- TiTa3Mo4 (Cmm2): r²SCAN average DOS within approximately ±0.4 eV of the Fermi level 0.833 states/eV per atom